First-principles data

With MACE-MPA-0 (machine-learned potential), we obtain for an ordered Si0.5Sn0.5(10-11) slab (R-3m, rhombohedral) (H-terminated 10.7 Å slab) a surface energy referenced to the bulk and molecular H2 of 0.257 J m-2.